Calculated properties

Calculations on CrB-type HfAl with RPBE (remark: not checked against measurements) yield an electron-phonon interaction constant lambda of 0.455, a transport electron-phonon coupling constant λtr along a of 0.591, a transport e-ph coupling strength in the b direction, λtr,b of 0.484, a c-axis transport electron–phonon coupling constant of 0.477 and an ωln (log-averaged phonon frequency) of 12.4 meV.